| formula | functional | remark | adatom energy at the step bottom relative to the terrace [eV] |
|---|---|---|---|
| lone Sb adatom at a step of Pt(100) whose edge runs along a close-packed row | PBEsol | - | 0.073 |
| Cu/Ti(0001) (single adatom, B step, triangular microfacet) | RPBE | - | -0.322 |
| a single Al adatom at a close-packed step of Ag(100) | r2SCAN+rVV10 | - | -0.328 |
| a single Ni adatom at a B step (with a triangular microfacet) of Zr(0001) | r2SCAN+rVV10 | the adatom is metastable, as it's lower once it enters or rearranges the surface; the slab's magnetism may be an artefact | -0.578 |
| a single Ti adatom at an A step (with a square microfacet) of Au(111) | RPBE | the adatom is metastable, as it's lower once it enters or rearranges the surface | -0.977 |
| single Ir adatom at an A step (with a square microfacet) of fcc Co(111) | r2SCAN+rVV10 | - | -0.875 |
| lone Ti adatom at a step of V(110) whose edge runs along a close-packed row | PBEsol | - | -0.857 |
| Rh/Pd(111) (single adatom, B step, triangular microfacet) | RPBE | the adatom is metastable, as it's lower once it enters or rearranges the surface; the slab's magnetism may be an artefact | -0.825 |
| Ta/Al(111) (single adatom, B step, triangular microfacet) | RPBE | the adatom is metastable, as it's lower once it enters or rearranges the surface; the adatom is partly embedded, or the surface buckles under it | -1.547 |
| a single In adatom at an A step (with a square microfacet) of Hf(0001) | RPBE | the program warned about an electronic state; the slab's magnetism may be an artefact | -0.431 |
| single Cr atom adsorbed at an A-type, square-microfaceted step of Ni(111) | RPBE | - | -0.708 |
| single Au atom adsorbed at an A-type, square-microfaceted step of Ru(0001) | r2SCAN+rVV10 | the slab's magnetism may be an artefact | -0.836 |
| Sb/Ir(111) (single adatom, B step, triangular microfacet) | r2SCAN+rVV10 | the program warned about an electronic state | -0.643 |
| Ni/Os(0001) (single adatom, B step, triangular microfacet) | r2SCAN+rVV10 | - | -0.490 |
| a single Pd adatom at a close-packed step of Rh(100) | PBEsol | - | -0.383 |
| lone Au adatom at a step of Ta(110) whose edge runs along a close-packed row | PBEsol | - | -0.330 |